| compound | case | theory | remark | result |
|---|---|---|---|---|
| baddeleyite-type HfO2 | carbon-zirconium pair (CO–ZrHf), charge -1, spin 1/2, on the O site with 4 Hf at a mean 2.20 Å, about C1 symmetry, nucleus: O with 3 Hf at 2.12 to 2.28 Å and 1 Zr at 2.29 Å, 2.69 Å from the atom with the most spin | HSE | this charge is never the stable one | principal component of A(¹⁷O) with the smallest absolute value -11.6 MHz; ¹⁷O HFC principal value Aii (second largest in magnitude) -11.8 MHz; largest-magnitude principal value of the ¹⁷O hyperfine tensor -26.8 MHz; A_iso^core(¹⁷O) 3.77 MHz |
| α-cristobalite SiO2(101) with a single-silanol density of 4.9 nm⁻² | band of the rock of CH3 bonded to C (the higher in wavenumber of 2 such; one mode per cell) at the reacting site after the step O-H* + Hf(MeCp)2Me(OMe) → O-Hf(MeCp)Me(OMe)* + MeCpH, cell area 1.6 nm² | GGA-PBEsol | such values missed their lab check in r2SCAN+rVV10; the product may have lower forms | vibrational frequency in the harmonic approximation 999 cm⁻¹ |